DFT results

[r²SCAN+rVV10] native oxide of Co metal (wurtzite CoO(0001) model, 5.7 bridging OH groups per nm²), inhibitor layer of butanethiol (bound by BuSH + OH* → C4H9S* + H2O), 1.40 nm² slab cell, inhibitor loading 0.7 molecules/nm²: average sulfur–cobalt distance for the bonds that attach the adsorbate to the surface = 2.32 Å, Bader charge of the largest adsorbed moiety of a molecule, averaged over the molecules = -0.51 e, change in the surface-normal dipole moment per cell compared with the uninhibited surface, positive if its positive end is on the vacuum side = 0.06 e Å
[HSE06 ΔSCF on r²SCAN+rVV10 geometries] fluorinated wurtzite ZnO(10-10), with 11.9 F per nm², surface Zn atom (bonded to 3 F and O, and to Cl of the adsorbate; 1.4 Å below the adsorbate-free surface's top heavy atom; Zn-F 1.93 to 2.13 Å, Zn-O 2.05 Å, Zn-adsorbate Cl 2.30 Å) beside reacted HfCl4 (split into Cl3Hf (on F, O and Zn) and Cl (on Zn)), coverage 0.75 per nm² (remark: its lab check passed, but had no case like this; the surface is metastable, as it has a lower form; its calibration, in a metal, may not carry over; other products may be lower): BE(Zn 2p3/2) relative to E_vac of the surface prior to adsorption (single-line experimental calibration) = 1029.23 eV
[r²SCAN on HSE06 geometries] low quartz (silica), C atom occupying an O lattice site (C_O), charge 0, spin 1, about C1 symmetry, nucleus: O with 2 Si at 1.61 to 1.62 Å, 2.78 Å from the atom with the most spin: ¹⁷O NQCC = -4.90 MHz, atomic spin population (Voronoi partitioning) = 0.040 electrons
[r2SCAN] indium phosphide [F-43m], strained along the (110) plane normal, no lateral cell relaxation: true stress at 1.2% elongation = 1.44 GPa, true stress at 3% elongation = 3.41 GPa, true stress at 6% elongation = 6.29 GPa, true stress at 9% elongation = 8.67 GPa, true stress at 12% elongation = 10.5 GPa, true stress at 15% elongation = 11.9 GPa
[rev-vdW-DF2 on r²SCAN+rVV10 geometries] amorphous SrTiO3, reaction Sr-O + H2O → Sr-OH + H-O of one molecule with one Sr-O bond, at one 2.59 Å bond picked as typical, with the attacked Sr bonded to 7 O, and the leaving O to 1 Ti and 3 Sr at angles of 89°, 97° and 110° to the bond (remark: the same calculation in r2SCAN+rVV10 missed its lab check on reaction energies; a learned potential made the glass; other bonds change too; the search is unsure in glasses with a metal; the attacked bond doesn't fully break): overall reaction energy from the free gas molecule and guest-free glass to the product (negative if downhill) = 0.26 eV
[RPBE on rescaled r²SCAN geometries] ruthenium dioxide [P4_2/mnm] (remark: run without spin, though r2SCAN would give the crystal moments): ΔE_f = -0.84 eV per atom [experiment: formation enthalpy = -305 kJ/mol]
[r2SCAN] interstitial O in a stack of amorphous SiO2 between Ru(0001) electrodes with 1.1 more O per nm², in the electrode, 3.5 Å from interface 1, 10.5×10¹³ cm⁻² (remark: one site in one model; only its sign was checked against measurements): change in the barrier to electrons at the gate electrode (positive when the effective work function goes up) = -0.08 eV
[rev-vdW-DF2//r²SCAN+rVV10] adsorption structure of ZrCl4 on bare, non-hydroxylated β-Ga2O3(010), adsorbed as the whole molecule, 0.73 per square nanometre (remark: not checked against measurements; the surface is metastable, as it has a lower form; at best metastable, as a reacted form is lower in r2SCAN+rVV10; a bond of the surface opens): E_ads (negative for stable adsorption) = -3.36 eV
[r²SCAN + Landauer transport] the asymmetric 48.9° grain boundary (1 -4 0)/(-10 -2 7) (Σ51) in CsCl-type RuAl (remark: this method missed its lab check on pure metals' clean boundaries; without spin, though a magnetic state lies lower): RA = 1.73 fΩ m², mean electron reflection probability for incidence from the (1 -4 0) grain = 68.8 %, mean electron reflection probability for incidence from the (-10 -2 7) grain = 70.5 %, area-normalized Landauer conductance = 0.4017 ×10¹⁵ S/m²
[r²SCAN+rVV10 + harmonic transition-state theory on rescaled rev-vdW-DF2 geometries and vibrations] outward diffusion of B at the Si-terminated CoSi2(111) surface, 2.0 B atoms/nm², from its most stable site 2.58 to 5.16 Å deep to that up to 2.58 Å deep (remark: not checked against measurements; the thin clean slab is slightly more stable with its upper planes slid): common logarithm of the first-order rate constant (s⁻¹) at 200 °C = 8.0, common logarithm of the first-order rate constant (s⁻¹) at 300 °C = 8.9, common logarithm of the first-order rate constant (s⁻¹) at 400 °C = 9.6
[rev-vdW-DF2] the reaction CH2NCH* → CH2N* + CH* on Mo/Si-terminated tetragonal MoSi2(110) (remark: this method missed its lab check): activation energy from the adsorbed reactant = 0.92 eV
[vdW-DF2] AlHMe2 adsorbed on Ru(0001), with a full layer of H in fcc hollows, adsorbed as the whole molecule, 0.99 per square nanometre (remark: a bond of the surface opens): closest bonding distance of adsorbate H to surface Ru = 1.72 Å
[scalar-relativistic ωB97M-V] an isolated pair of neutral C and S atoms, lowest electronic state found, relative to the separate atoms (remark: not checked against measurements; the basis may hold a barely bound electron too tightly): interaction potential at an internuclear distance of 0.15 Å = 3815.3 eV
[r2SCAN] theta-alumina [C2/m], Al vacancy (V_Al), most favourable atomic arrangement for each defect charge (remark: not checked against measurements): relaxation volume ΔV_rel of the -1 charge state, Fermi energy at the valence band edge = -2.9 Å3, relaxation volume for q = -1, E_F at the CBM = -10.1 Å3
[rev-vdW-DF2] H/Si(110), band of the bend of SiH bonded to Ge and two Si (2 modes per cell) at the reacting site after the step H* + H* → H2(g) (at two bonded surface atoms (Ge-H and Ge-H)), 1.3 nm² per periodic cell (remark: the product may have lower forms): intensity-weighted band centre (harmonic) = 596 cm⁻¹
[ωB97M-V without VV10//ωB97X-D3(BJ)] gaseous BMe(OH)2, name: dihydroxy(methyl)borane (remark: not checked against measurements): rotationally averaged electronic polarisability in the static limit = 5.44 Å3
[r²SCAN-D4//ωB97X-D3(BJ)] the gas-phase dissociative electron attachment e⁻ + HfOF → HfO⁻ + F (remark: not checked against measurements): E_th (thermochemical, 0 K) = 5.34 eV
[RPBE//rev-vdW-DF2] surface reaction Al(CH3CH(CH2)CH3)2(ads) + TiF4(ads) → Al(CH3CH(CH2)CH3)2F(ads) + TiF3(ads) on Al-terminated Al3Ti(110) (remark: the barrier may be too low, as DFT didn't follow the whole path): reaction barrier referenced to the separately adsorbed reactants = 1.26 eV
[r2SCAN] β-silicon nitride [P6_3/m], K interstitial (K_i) (remark: this charge state isn't settled): potassium Bader net charge at a total defect charge of -1 = 0.73 e
[HSE06 on r²SCAN geometries] amorphous oxide with a metal composition of In:Ga:Zn = 4:1:1, H atom (neighbours In at 1.87 Å (which has 5 O), In at 2.23 Å (5 O), In at 2.25 Å (4 O); nearest O at 2.52 and 2.59 Å) at an O vacancy holding one H (charge -1; as H on metal; the missing O was bonded to 4 In; nearest metals In at 1.8 Å, In at 2.0 Å, In at 2.6 Å, In at 2.8 Å and In at 3.4 Å) (remark: such values missed their lab check, which had only other elements; a learned potential made the glass; it may ionize in a larger cell; metals trap two of the electrons, and in HSE06 such forms are almost never as stable as charge +1): C_Q(²H) = 0.030 MHz, asymmetry parameter of the nuclear quadrupole interaction = 0.56
[r²SCAN-D4//ωB97X-D3(BJ)] an intermediate of the gas-phase ligand exchange Rh(CH2CHCH2)(CO)2 + AlH3 → RhH(CO)2 + AlH2(CH2CHCH2), singlet, with both the old and the new bonds (remark: not checked against measurements): ΔH_298 with respect to the isolated reactants = -80.1 kJ/mol
[ωB97X-D3(BJ)] gaseous TiCl4(OMe2), name: tetrachloro(dimethyl ether)titanium: net Hirshfeld charge on the Ti atom = 0.39 e, algebraically smallest Hirshfeld charge of an individual chlorine atom = -0.16 e, maximum Hirshfeld partial charge among the Cl atoms = -0.14 e, Hirshfeld charge on the dimethyl ether ligand = 0.18 e
[harmonic transition-state theory on r²SCAN+rVV10//rev-vdW-DF2] reaction Ir(MeCp)(chd)* → Ir(chd)* + (MeCp)* on Ir(111) precovered with 3.7 NH per nm², 1.61 nm² cell, chd: 1,3-cyclohexadiene (remark: the same calculation in rev-vdW-DF2 missed its lab check on clean surfaces' barriers; the search may have missed a lower arrangement of the layer; DFT didn't follow the whole path; may be too fast, as any rise to the separated fragments isn't counted): lg(k_fwd/s⁻¹) at 200 °C = 3.4, lg(k_fwd/s⁻¹) at 300 °C = 5.1, lg(k_fwd/s⁻¹) at 400 °C = 6.2
[ωB97M-V//ωB97X-D3(BJ)] the gas-phase dissociative ionization e⁻ + ZrCl(OEt) → ZrCl⁺ + OEt + 2 e⁻ (remark: not checked against measurements; a ground state's spin is unsure; a structure keeps a stray imaginary mode): E_th (thermochemical, 0 K) = 11.68 eV
[r2SCAN] amorphous oxide with a metal composition of In:Ga:Zn = 1:1:4, O atom (bonded to 2 In and 1 Ga; 3.36 Å from the defect) at an O vacancy holding one H (charge -1; as H on metal; the missing O was bonded to 4 Zn; nearest metals Zn at 1.5 Å, Zn at 1.7 Å, In at 2.1 Å, Zn at 2.7 Å and Zn at 3.3 Å) (remark: not checked against measurements; a learned potential made the glass; it may ionize in a larger cell; metals trap two of the electrons, and in HSE06 such forms are almost never as stable as charge +1; without the cell's charged background, about 0.2 eV higher per unit of positive charge; with the core hole its sign may differ): initial-state O 1s core-level shift (CLS) from the mean O binding energy in the defect-free film = -0.32 eV, initial-state O 1s core-level binding energy shift relative to the same atom in the defect-free structure = 0.01 eV
[HSE06 on r²SCAN geometries] amorphous oxide with a metal composition of In:Ga:Zn = 1:3:6, O atom (bonded to 1 Ga and 2 Zn; 3.20 Å from the defect) at interstitial H (charge -1; as H on metal; nearest metals Ga at 1.6 Å, Zn at 2.1 Å, In at 2.7 Å, Zn at 3.2 Å and Ga at 3.3 Å) (remark: such values missed their lab check; a learned potential made the glass; usually not the lowest form at this charge; includes a lasting rearrangement of the glass): C_Q (e²qQ/h) of ¹⁷O = 4.85 MHz
[B2GP-PLYP-D3(BJ)//ωB97X-D3(BJ)] gaseous ZrCpF, name: (cyclopentadienyl)fluorozirconium (remark: not checked against measurements; a ground state's spin is unsure): EA (adiabatic) = 0.48 eV, VDE of the anion = 0.51 eV
[r²SCAN+rVV10] Ag3 cluster adsorbed on the clean (-111) surface of monoclinic HfO2, most stable structure that is 3D or stands on the surface: minimum Ag–Ag distance within the cluster = 2.61 Å, shortest distance to a surface O atom = 2.17 Å, cluster net charge from Bader analysis = 0.09 e, total Hirshfeld spin moment of the cluster = 0.7 μ_B, metal–support adhesion energy of the whole cluster, with the free cluster held in its adsorbed shape (positive if bound) = 2.21 eV
[ωB97X-D3(BJ)] gaseous HfOI, name: iodooxohafnium: net Hirshfeld charge on the Hf atom = 0.65 e, net Hirshfeld charge on the O atom = -0.48 e, net Hirshfeld charge on the I atom = -0.17 e, Hf Hirshfeld spin population = 0.95, O Hirshfeld spin population = 0.00, I Hirshfeld spin population = 0.04
[HSE06] O-deficient, Co-doped monoclinic HfO2 (P21/c), 9.38% of cation sites holding Co and 4.69% of O sites empty for charge neutrality, relaxed lattice parameters and positions (zero stress), one Hf29Co3O61 SQS, no configurational averaging (remark: not checked against measurements): ⟨ε_∞⟩ = 4.18
[r²SCAN+rVV10] free-standing ZrO2 slab (parent phase: monoclinic P21/c, orientation: (011), cation layers: 8), after adsorption of 3 HF per 38 Å² on each of the two surfaces (remark: not checked against measurements): mean interplanar spacing of cation planes 1 and 2 over both film surfaces, indexed from each surface inwards = 1.619 Å, mean interplanar spacing of cation planes 2 and 3 over both film surfaces, indexed from each surface inwards = 2.107 Å, mean interplanar spacing of cation planes 3 and 4 over both film surfaces, indexed from each surface inwards = 1.599 Å, mean interplanar spacing of cation planes 4 and 5 over both film surfaces, indexed from each surface inwards = 2.124 Å
[r2SCAN] P-site-doped InP (F-43m) with 3.1×10²⁰ Bi atoms per cm³ (1.56% of that sublattice), ordered array of charge-neutral dopants, undoped lattice constants from r2SCAN+rVV10 (remark: not checked against measurements): mean Δa/a_0 (free cell) = 0.208 %, linear lattice strain per unit dopant concentration = 6.80 Å3, calculated strain-induced band-gap shift (dopant lattice strain only) = -0.037 eV